crystal	space group	theory	longitudinal sound speed of a polycrystal [km/s]	shear sound speed of a polycrystal [km/s]	Debye temperature from the elastic constants [K]
Rb$_5$Au$_3$S$_4$	#5	PBEsol, from the elastic constants	2.18	1.06	106
Li$_3$Mg$_2$Zr$_2$B$_2$	#187	PBE, from the elastic constants	5.44	3.22	357
RbHg2F6	P4/mmm	r²SCAN, from the elastic constants	4.04	1.87	230
Cs2KZn3As3	P-62m, no. 189	r²SCAN+rVV10, from the elastic constants	3.77	2.20	230
NaY2CuSn2	P3m1	PBEsol, from the elastic constants	4.41	2.60	301
CsNaSn2	P21/c	r²SCAN, from the elastic constants	2.40	1.33	129
Rb$_2$PbCl$_6$	#225	r²SCAN+rVV10, from the elastic constants	2.83	1.56	167
YPdPb	#189	r²SCAN, from the elastic constants	3.67	1.77	212
NaThAu$_2$Ge$_2$	#164	PBE, from the elastic constants	2.79	1.67	188
SbAs$_2$	#164	r²SCAN, from the elastic constants	3.19	1.87	188
Ti$_5$Mo$_2$C$_3$N$_4$	#160	r²SCAN, from the elastic constants	9.70	5.82	894
Tl$_2$O	#166	r²SCAN+rVV10, from the elastic constants	2.13	1.14	132